Q: What does r2SCAN+rVV10 give for the reaction Si-H* + AlMe2(OiPr) → Si-AlMe(OiPr)* + CH4 (ligand exchange on a hydrogen-ended surface) on Si(111), with one H on each top Si atom (1.15 nm² cell)?
A: The TS bond length of the new H-C bond is 1.57 Å, the TS bond length of the new Al-Si bond is 2.77 Å, the saddle-point distance R(Si···H) of the bond broken in the reaction is 1.85 Å, the saddle-point distance R(Al···C) of the bond broken in the reaction is 2.08 Å and the lower bound on the magnitude of the TS imaginary frequency is 1117 cm^-1.

Q: What does r2SCAN+rVV10 give for the reaction C4H9* + NH3 → C4H10 + NH2* at a full inhibitor layer of butanethiol (bound by BuSH → C4H9* + S* + ½ H2; 2.7 per nm²) on bare W(110) surface (supercell area of 1.48 nm²)?
A: The d_TS(H–C) of the bond formed in the reaction is 1.39 Å, the N–H separation at the saddle point for the bond that breaks is 1.31 Å, the smallest of the 4 scissile carbon–tungsten bond distances at the transition state is 2.43 Å, the longest carbon–tungsten distance in the transition state among the 4 such bonds broken in the reaction is 3.66 Å, the lower bound on ν_imag of the transition state is 1405 cm^-1 and the zero-point correction to the activation energy measured from the separated reactants is -0.02 eV.

Task: estimate the r2SCAN+rVV10 result for the reaction O-H* + SiMe3(NMe2) → O-SiMe2(NMe2)* + CH4 (first ligand exchange) on α-cristobalite SiO2(101) with 4.9 single silanols per nm² (1.63 nm² cell).
Answer: d(H–C) at the TS (bond formed) 1.17 Å, d(Si–O) at the TS (bond formed) 2.66 Å, R(O-H) in the transition-state geometry, bond broken 1.61 Å, R(Si-C) in the transition-state geometry, bond broken 2.31 Å and lower bound on ν_imag at the transition state 164 cm^-1

Q: What does r2SCAN+rVV10 give for the reaction O-H* + O-GaMe2* → (O)2GaMe* + CH4 (later ligand exchange; following O-H* + GaMe3 → O-GaMe2* + CH4; the grafted Ga is bonded to one O and one OH of the surface) on (0001)-oriented α-Al2O3 with a hydroxylated surface, 15.3 bridge-bonded OH per nm² (surface supercell of 1.37 nm²)?
A: The d(H–C) at the TS (bond formed) is 1.29 Å, the R(O-H) in the transition-state geometry, bond broken is 1.36 Å, the R(Ga-C) in the transition-state geometry, bond broken is 2.31 Å and the lower bound on ν_imag at the transition state is 964 cm^-1.

Task: estimate the r2SCAN+rVV10 result for the reaction O-H* + Ru(cymene)(chd) → O-Ru(chd)(cymene·H)* (Ru(cymene)(chd) = (1,3-cyclohexadiene)(p-cymene)ruthenium) on amorphous TiO2 with 4.1×10¹⁴ OH/cm² (supercell area of 1.46 nm²) (remark: one patch of a glass that a learned potential made).
Answer: d_TS(H–C) of the bond formed in the reaction 1.38 Å, d_TS(Ru–O) of the bond formed in the reaction 2.22 Å, O–H separation at the saddle point for the bond that breaks 1.24 Å and lower bound on ν_imag of the transition state 1280 cm^-1

Task: estimate the r2SCAN+rVV10 result for the reaction O-H* + Ru(chd)(CO)3 → O-Ru(CO)3(chd·H)* (Ru(chd)(CO)3 = tricarbonyl(1,3-cyclohexadiene)ruthenium) on TiN(111) ending in a complete oxygen layer at the would-be nitrogen sites, with every third O atom bonded to H (supercell area of 0.93 nm²).
Answer: d_TS(H–C) of the bond formed in the reaction 1.49 Å, d_TS(Ru–O) of the bond formed in the reaction 2.96 Å, O–H separation at the saddle point for the bond that breaks 1.25 Å and lower bound on ν_imag of the transition state 1374 cm^-1

Task: estimate the r2SCAN+rVV10 result for the reaction O-H* + Hf(MeCp)2Me2 → O-Hf(MeCp)Me2* + MeCpH (Hf(MeCp)2Me2 = dimethylbis(methylcyclopentadienyl)hafnium) on β-Si3N4(0001) with 6.0 OH/nm² and 6.0 NH/nm² (supercell area of 1.50 nm²) (remark: the slab has a lower form).
Answer: d_TS(H–C) of the bond formed in the reaction 1.13 Å, d_TS(Hf–O) of the bond formed in the reaction 2.71 Å, O–H separation at the saddle point for the bond that breaks 1.77 Å and lower bound on ν_imag of the transition state 54 cm^-1

Q: What does r2SCAN+rVV10 give for the reaction O-H* + GaEt3 → O-GaEt2* + C2H6 (first ligand exchange) on hydroxylated cubic bixbyite In2O3(111) with 3.4 bridging OH groups per nm² (surface supercell of 1.78 nm²)?
A: The d(H–C) at the TS (bond formed) is 1.37 Å, the d(Ga–O) at the TS (bond formed) is 3.15 Å, the R(O-H) in the transition-state geometry, bond broken is 1.29 Å, the R(Ga-C) in the transition-state geometry, bond broken is 2.29 Å and the lower bound on ν_imag at the transition state is 1143 cm^-1.

Q: What does r2SCAN+rVV10 give for the reaction N-H* + AlMe3 → N-AlMe2* + CH4 (first ligand exchange) on NH2/H-terminated AlN(10-10), with one NH2 per surface Al and one H per surface N (surface supercell of 0.93 nm²) (remark: other bonds change too)?
A: The d(H–C) at the TS (bond formed) is 1.44 Å, the d(Al–N) at the TS (bond formed) is 1.86 Å, the R(N-H) in the transition-state geometry, bond broken is 1.32 Å, the R(Al-C) in the transition-state geometry, bond broken is 2.16 Å and the lower bound on ν_imag at the transition state is 1123 cm^-1.